DFT results

crystal & space group & system & theory & remark & result & measured \\
\hline
orthorhombic IrTaO$_{4}$ & No. 65 & - & DFT-r2SCAN & - & mass density 10.72 g/cm3; decomposition energy (negative if stable) 143 meV atom⁻¹; crystal binding energy relative to isolated atoms 6.42 eV per atom; D(E$_{F}$) 0.16 per eV per atom & - \\
orthorhombic NbNiB$_{3}$ & No. 63 & - & DFT-r2SCAN & - & formation energy from the elements -0.54 eV per atom & - \\
triclinic Ga$_{11}$O$_{15}$N & No. 1 & - & DFT-HSE06 & - & calculated fundamental gap including spin–orbit effects 3.49 eV; mass density 6.07 g/cm3; decomposition energy (negative if stable) 46 meV atom⁻¹ & - \\
tetragonal Sr$_{5}$Ga$_{3}$ & No. 140 & - & DFT-r2SCAN & - & mass density 3.79 g/cm3; decomposition energy (negative if stable) 12 meV atom⁻¹; crystal binding energy relative to isolated atoms 2.56 eV per atom; D(E$_{F}$) 0.57 per eV per atom & - \\
rhombohedral AlSiTe & No. 166 & - & DFT-r2SCAN & - & high-frequency dielectric constant ε$_{∞}$ (r2SCAN) 7.80 & - \\
columbite MgNb$_{2}$O$_{6}$ & - & neutral O vacancy (VO), O-rich limit & DFT-HSE06 & - & energy of formation 5.77 eV & - \\
monoclinic Ni$_{15}$PdSi$_{8}$O$_{32}$ & No. 12 & - & r²SCAN+U & - & formation energy from the elements -2.00 eV per atom & - \\
ZrReP & Pnma & - & DFT-r2SCAN & - & average volume per atom 15.7 Å³ per atom & - \\
Tb3Cu2Ge4 & C2/m & (111) surface & DFT-r2SCAN & - & work function Φ 3.54 eV & - \\
tetragonal La$_{2}$Pd$_{4}$GaGe$_{3}$ (102) & No. 99 & - & DFT-r2SCAN & - & surface formation energy 1.10 J/m^2 & - \\
FeB-type HfSi (210) & No. 62 & - & the study of adsorption in BEEF-vdW (on RPBE's structures) & - & BEEF-vdW ensemble spread of the H* binding energy 0.06 eV & - \\
cubic YMgCu$_{4}$ (110) & No. 216 & - & DFT-r2SCAN & - & surface formation energy 1.55 J/m^2 & - \\
cubic SrRh$_{4}$Bi$_{12}$ & No. 204 & - & r²SCAN+rVV10 & - & magnetization M 0.00 Bohr magnetons per atom & - \\
ScNb3N4 & Pm-3m & - & DFT-r2SCAN & - & mass density 7.32 g/cm3; decomposition energy (negative if stable) 200 meV atom⁻¹; crystal binding energy relative to isolated atoms 6.72 eV per atom; D(E$_{F}$) 0.43 per eV per atom & - \\
Nb5Ga2Sb & I4/mcm & (110) surface & DFT-r2SCAN & - & surface formation energy 2.23 J/m^2 & - \\
monoclinic Hf$_{2}$Co$_{3}$Ni$_{4}$ (20$\bar{1}$) & No. 12 & - & DFT-r2SCAN & - & work function Φ 4.13 eV & - \\
CuHgInTe3 & C222 & - & r²SCAN+rVV10 & - & average volume per atom 31.4 Å³ per atom & - \\
Ni4Pt5 & I4/mmm & - & r²SCAN+rVV10 & - & average volume per atom 13.2 Å³ per atom & - \\
cubic Zr$_{16}$SiAs$_{15}$ & No. 229 & - & DFT-r2SCAN & - & average volume per atom 20.3 Å³ per atom & - \\
chalcopyrite AgGaS$_{2}$ & - & - & an optimally tuned hybrid with spin-orbit coupling & - & calculated energy band gap 2.62 eV & band gap = 2.7 eV (chalcopyrite, 298 K) \\
triclinic Ta$_{8}$Nb$_{3}$W$_{2}$ (011) & No. 2 & - & DFT-r2SCAN & - & work function Φ 4.21 eV & - \\
orthorhombic MnSI & No. 59 & - & r²SCAN+rVV10 & - & exfoliation energy (E$_{exf}$) 16.0 meV/Å^2; exfoliation energy E$_{exf}$ (dispersion term omitted) 3.27 meV/Å^2 & - \\
monoclinic Nd$_{2}$CuTe$_{4}$ & No. 4 & - & r²SCAN+rVV10 & - & shear modulus 30 GPa; E-modulus 77 GPa & - \\
tetragonal Sr$_{4}$Ta$_{3}$O$_{10}$ & No. 139 & - & DFT-r2SCAN & - & average volume per atom 13.7 Å³ per atom & - \\
tetragonal Li$_{2}$GeVO$_{5}$ & No. 129 & - & r²SCAN+U & the magnetic order is undecided & max. atomic moment 0.71 μB; net magnetization 0.00 T; energy of the lowest non-ferromagnetic order relative to the ferromagnetic state 0.0 meV per magnetic atom & - \\
tetragonal Al$_{2}$CTe & No. 122 & - & DFT-r2SCAN & - & mass density 4.31 g/cm3; decomposition energy (negative if stable) 103 meV atom⁻¹; crystal binding energy relative to isolated atoms 4.53 eV per atom & - \\
tetragonal MnO$_{2}$ (110) & No. 87 & - & r²SCAN+U+rVV10 & - & ionisation energy I at the semilocal level 8.08 eV; electron affinity (semilocal DFT) 6.19 eV & MnO2 (β, P42/mnm): electron affinity = 5.29 eV (pyrolytic, high vacuum after heat treatment) \\
YSi2 & Cmcm & (111) surface & DFT-r2SCAN & - & surface formation energy 0.62 J/m^2 & - \\
tetragonal Tm$_{2}$Mg$_{3}$Ru & No. 123 & - & DFT-r2SCAN & 4f moments left out & magnetization M 0.00 Bohr magnetons per atom & - \\
monoclinic Ru$_{2}$O$_{5}$ & No. 15 & interstitial He ($\mathrm{He_{i}}$) & DFT-r2SCAN & - & difference in total cell magnetic moment (with minus without one interstitial He atom) 0.00 μB & - \\
delta′-Ti$_{2}$N (100) & - & - & DFT-r2SCAN & on (100), with the saddle 0.43 eV below the gas & ΔE‡_diss from NH$_{3}$(g) (r²SCAN) 0.00 eV & - \\
monoclinic Zn$_{8}$Si$_{8}$Sb$_{3}$As$_{12}$P & No. 5 & - & r²SCANh & - & calculated fundamental gap including spin–orbit effects 1.51 eV; mass density 4.77 g/cm3; decomposition energy (negative if stable) 31 meV atom⁻¹ & - \\